First-principles data

| Crystal | Symmetry | Case | Functional | Remark | Result | expt. |
|---|---|---|---|---|---|---|
| Pb3S2Se(11-20) slab | P-3m1, #164 | 8.4 Å film | HSE06 | - | electron affinity 3.15 eV | - |
| Re3MoO12 | P4/mmm | neutral O vacancy (site 4 of 4), 32-atom cell | PBEsol | - | DOS within ~0.4 eV of EF 0.269 states/eV per atom | - |
| LaLuO3(11-20) slab | P3m1, #156 | 3.8 Å film | PBE0@PBE | - | computed Eg^dir 5.353 eV | bulk LaLuO3 (perovskite, Pnma): optical gap = 5.6 eV |
| BaSrHfZrO6 | F-43m | - | r²SCAN | doubtful: the cell and its end members may not have kept one structure | mixing energy relative to BaSrHf2O6 and BaSrZr2O6 in the Fm-3m structure -0.219 meV per atom | - |
| 1T-HfS2 | P-3m1, #164 | ultrathin sheet, 3 layers | PBE+D3(BJ) | - | energy of cleavage 0.43 J m-2 | - |
| YScTaNbO8 | C2 | - | WC | doubtful: it includes the strain energy of another functional's geometry | formation energy -3.22 eV per atom | - |
| InGa3N4 | P-43m | - | GFN1-xTB (tight binding) | - | polycrystalline transverse sound velocity 2.809 km s⁻¹; elastic Debye temperature θD 389.0 K | - |
| FeNiB2(0 1 0) slab | Pmc21, #26 | 11.7 Å film | PBEsol | - | DOS within ~0.2 eV of EF 0.512 states/eV per atom; spin polarisation near the Fermi level -23.59 %; largest local spin magnetic moment μ_spin 1.246 Bohr magnetons | - |
| Pt2SSe3 | Pm | Sb substituting for Pt (next to 2 S and 4 Se), 1 in 8 | PBE | - | DOS within ~0.4 eV of EF 0.254 states/eV per atom | - |
| Al2O3 | - | (0001)-oriented film, about 13 Å thick | PBEsol | - | IP 6.60 eV | - |
| NaSrIn3P4 | P-43m, #215 | Mg on the Na site, 1 in 4 | r²SCAN | - | cell length a 6.308 Å; doped-site bond distance d_avg, averaged over the 4 nearest neighbours 2.477 Å; change in cell volume per atom 0.672 % | - |
| rock-salt ScS(0 0 1) slab | - | 10.3 Å film | PBEsol | - | DOS within ~0.2 eV of EF 0.632 states/eV per atom | - |
| HfTiGe2Si2 | F222, #22 | - | PBEsol | - | cell volume per atom 15.7 Å^3/atom | - |
| diamond cubic Si | Fd-3m | (111) surface, 15.7 Å film, hydrogen-capped | HSEsol | - | electron affinity 3.68 eV | - |
| Ta2O5(1 1 0) slab | Cmmm, #65 | 11.1 Å film | PBEsol | - | electron affinity 4.23 eV | Ta2O5 (phase not stated): electron affinity = 3.2 eV |
| Cd2SeTe(11-20) slab | P3m1, #156 | 4.4 Å film | HSE06@PBE | - | computed energy band gap 2.91 eV | - |
| In2CTe(11-20) slab | R3m, #160 | 8.0 Å film | PBE+D3(BJ) | - | computed energy band gap 0.63 eV | - |
| rock-salt NaCl(1 1 0) slab | Fm-3m, #225 | 9.9 Å film | HSEsol | - | IP 7.21 eV | NaCl (Fm-3m): ionisation energy = 8.54 eV (photoelectric threshold) |
| Mg6CdZnO8 | P4/mmm, #123 | neutral vacancy on the Mg sublattice (site 3 of 3), 32-atom cell | PBE | doubtful: the moment doesn't fit the electron count, so bands are partly filled on this k-mesh | net spin magnetisation per cell 1.688 Bohr magnetons; largest local spin magnetic moment μ_spin 0.146 Bohr magnetons | - |
| HfZr2Ti2N5 | R3m | - | PW91 | doubtful: it includes the strain energy of another functional's geometry | formation energy -1.99 eV per atom | - |
| SrHfSb2Te2 | P4mm, #99 | Sn on the Sb site, 1 in 8 | PBE | - | computed HOMO-LUMO gap 0.000 eV | - |
| Bi2Sb2S3TeSe2 | Pm, #6 | - | r2SCAN+rVV10 | doubtful: it includes the strain energy of another functional's geometry | formation energy -0.36 eV per atom | - |
| NiAs-type SnCu(10-10) slab | - | 14.3 Å film | MACE-MPA-0 (machine-learned potential) | - | E_surf 0.63 J m-2 | - |
| rock-salt PbS(0 0 1) slab | - | 5.9 Å film | PBE | doubtful: it includes the strain energy of another functional's geometry | E_surf 0.16 J m-2 | - |